{"formula": "SiO2 on 4H-SiC(0001) and (000-1) (model 3)", "case": "interstitial C (charge -1; spin moment 1 μB; 0.4 Å into the amorphous SiO2 from the interface at the C face (000-1) of 4H-SiC; nearest its centre are C at 0.0 Å, O at 1.4 Å and C at 1.4 Å) in a stack", "xc": "PBEsol on HSE06 geometries", "remark": "atoms' shifts narrowly missed their lab check; one small model of the interface; a lower structure may be missing", "change in initial-state Si 2p binding energy caused by the defect at one atom 2.6 Å from its centre [eV]": -0.44, "change in initial-state C 1s binding energy caused by the defect at one atom 2.8 Å from its centre [eV]": -1.15, "change in initial-state Si 2p binding energy caused by the defect at one atom 2.9 Å from its centre [eV]": -0.23, "change in initial-state O 1s binding energy caused by the defect at one atom 2.9 Å from its centre [eV]": -1.14, "change in initial-state Si 2p binding energy caused by the defect at one atom 3.0 Å from its centre [eV]": -0.47, "change in initial-state O 1s binding energy caused by the defect at one atom 3.1 Å from its centre [eV]": -0.39}